DFT results

r2SCAN+rVV10//rev-vdW-DF2 gives CH3CCH adspecies on the Al termination of NiAl(100) (remark: the same calculation in rev-vdW-DF2 missed its lab check) an adsorption energy (negative if bound) of -2.96 eV and a formation energy (against CH4(g) and H2(g)) of 2.35 eV.

HSE06 on r2SCAN geometries predicts that an O atom (bonded to 3 In and 1 Ga at 2.06 to 2.26 Å) in indium gallium oxide (amorphous, 2 In per 1 Ga) (quenched structure 5, no defects) (remark: such values missed their lab check; a learned potential made the glass) has a quadrupole coupling C_Q of ¹⁷O of -1.74 MHz.